Calculated properties

ωB97X-D3(BJ) gives the first-order saddle point of the gas-phase silylation reaction Nb(N(CH3)2)5 + Si2H6 -> Nb(N(CH3)2)4(SiH3) + SiH3N(CH3)2 (on the singlet potential energy surface) a bond-forming Si···N distance of 1.95 Å and a Mayer bond order of the forming Si-N bond of 0.57.
B3LYP-D4/C-PCM predicts that the fourth transition state in the aqueous cleavage of the Si-N bond of Si(SiH3)2(NH2)-NHSiH3 (a cluster model of silicon-rich nitride) by HF2⁻ (3 further explicit waters, etchant at 1 mol/L, associative path; at this point: H transfer) has a silicon–nitrogen separation along the bond to the leaving group of 2.069 Å and an abs(ν_imag) of 991 cm^-1.
B3LYP-D4/C-PCM predicts that the second TS in aqueous-phase acid hydrolysis of the Si-N linkage of the Si(NH2)2(OH)-NHSiH3 silicon nitride cluster by H3O⁺ (6 further explicit waters, etchant at 1 mol/L, associative path; at this point: 2 H transfers) has a silicon–nitrogen separation along the bond to the leaving group of 1.731 Å and an abs(ν_imag) of 571 cm^-1.
B3LYP-D4/C-PCM predicts that transition state 1 of the aqueous SiF3-NHSiH3 + H3PO4 reaction (Si-N cleavage, silicon nitride cluster model) (2 further explicit waters, etchant at 1 mol/L, associative path; at this point: Si-O forms) has a silicon–nitrogen separation along the bond to the leaving group of 1.668 Å, an abs(ν_imag) of 35 cm^-1, a d(Si–O) of the forming bond of 2.711 Å and an angle between the incoming and leaving groups at the reaction center of 78 deg.